rVV10 gives Hf2SnPtTe8 in P3m1 a C33 of 42.37 GPa, a C44 of 10.01 GPa and a ν (Hill average) of 0.305.

DFT-PBEsol predicts that CaRuCoSi2 in I-4m2 has a C33 of 177.1 GPa, a C44 of 73.16 GPa, a direction-averaged Drude plasma frequency of 3.916 eV, a basal-plane Drude plasma energy ħω_p of 3.652 eV, an ωp ∥ c of 4.397 eV and a directionally averaged resistivity–mean free path product of 13.23 10⁻¹⁶ Ω m².

DFT-PBEsol predicts that Be2GeTiP4 in I-4 has a C33 of 122.3 GPa, a C44 of 25.46 GPa, a ν (Hill average) of 0.365, a longitudinal sound velocity vl (polycrystalline) of 6.240 km s⁻¹, a shear sound speed (polycrystalline) of 2.877 km s⁻¹ and a Debye temperature derived from elastic moduli of 369.7 K.

DFT-PBEsol predicts that AgIrCu in P4/nmm has a C33 of 218.8 GPa, a C44 of 85.49 GPa, a direction-averaged Drude plasma frequency of 6.077 eV, a basal-plane Drude plasma energy ħω_p of 7.064 eV, an ωp ∥ c of 3.315 eV and a directionally averaged resistivity–mean free path product of 7.826 10⁻¹⁶ Ω m².

DFT (LDA) predicts that NiBiIn4 in P4/mmm has a C33 of 115.9 GPa, a C44 of 6.16 GPa, a ν (Hill average) of 0.396, a longitudinal sound velocity vl (polycrystalline) of 3.181 km s⁻¹, a shear sound speed (polycrystalline) of 1.318 km s⁻¹ and a Debye temperature derived from elastic moduli of 153.8 K.

DFT-PBEsol gives TiNb2Al2 in P4/mbm a C33 of 229.1 GPa, a C44 of 127.9 GPa, a ν (Hill average) of 0.230, a longitudinal sound velocity vl (polycrystalline) of 7.028 km s⁻¹, a shear sound speed (polycrystalline) of 4.162 km s⁻¹ and a Debye temperature derived from elastic moduli of 536.9 K.

DFT-PBEsol predicts that SrMgAgSn2 in I-4m2 has a C33 of 96.22 GPa, a C44 of 25.77 GPa, a direction-averaged Drude plasma frequency of 4.165 eV, a basal-plane Drude plasma energy ħω_p of 4.464 eV, an ωp ∥ c of 3.491 eV and a directionally averaged resistivity–mean free path product of 25.21 10⁻¹⁶ Ω m².

DFT-PBEsol gives Ti2RuNiAl2 in P-6m2 a C33 of 240.7 GPa, a C44 of 26.52 GPa, a direction-averaged Drude plasma frequency of 3.896 eV, a basal-plane Drude plasma energy ħω_p of 3.631 eV, an ωp ∥ c of 4.377 eV and a directionally averaged resistivity–mean free path product of 11.25 10⁻¹⁶ Ω m².

DFT-PBEsol predicts that Y4ZnGa3 in P4/mmm has a C33 of 104.3 GPa, a C44 of 60.42 GPa, a ν (Hill average) of 0.262, a longitudinal sound velocity vl (polycrystalline) of 4.588 km s⁻¹, a shear sound speed (polycrystalline) of 2.604 km s⁻¹ and a Debye temperature derived from elastic moduli of 308.4 K.

DFT-HSE06 gives ZrCu5P in P4/mmm a C33 of 148.1 GPa, a C44 of 11.92 GPa, a ν (Hill average) of 0.407, a longitudinal sound velocity vl (polycrystalline) of 4.486 km s⁻¹, a shear sound speed (polycrystalline) of 1.776 km s⁻¹ and a Debye temperature derived from elastic moduli of 244.8 K.

DFT-HSE06 predicts that Cu2Si in R-3m has a C33 of 217.2 GPa, a C44 of 44.46 GPa, a ν (Hill average) of 0.366, a longitudinal sound velocity vl (polycrystalline) of 5.088 km s⁻¹, a shear sound speed (polycrystalline) of 2.340 km s⁻¹ and a Debye temperature derived from elastic moduli of 331.6 K.

DFT-PBEsol predicts that Zr4SnC2Se in P-6m2 has a C33 of 274.2 GPa, a C44 of 113.9 GPa, a ν (Hill average) of 0.231, a longitudinal sound velocity vl (polycrystalline) of 6.189 km s⁻¹, a shear sound speed (polycrystalline) of 3.660 km s⁻¹ and a Debye temperature derived from elastic moduli of 471.2 K.